Calculated properties

ωB97X-D3(BJ) gives the product complex of the gas-phase ligand exchange Rh(acac)(cod) + SiH(CH3)3 → RhH(cod) + Si(CH3)3(OC(CH3)(CHC(CH3)(O))) (singlet; acac: acetylacetonate, cod: 1,5-cyclooctadiene) a distance between the Rh and O atoms whose bond is broken in the reaction of 2.92 angstrom, a Rh–O Mayer BO (bond cleaved in the reaction) of 0.09, a distance between the Si and H atoms whose bond is broken in the reaction of 3.35 angstrom, a Si–H Mayer BO (bond cleaved in the reaction) of 0.00, a Rh–H distance (bond formed in the reaction) of 1.57 angstrom and a Mayer bond order of the new Rh–H bond made by the reaction of 0.83.